DFT (r2SCAN) predicts that a Zn atom (bonded to 4 O at 1.90 to 2.06 Å) in amorphous InGaZnO4 with a low mass density of 5.24 g cm⁻³ (melt-quench model no. 3, without defects) (remark: such values missed their lab check; a learned potential made the glass) has a quadrupole coupling C_Q of ⁶⁷Zn of 13.3 MHz and a field-gradient asymmetry η of 0.88.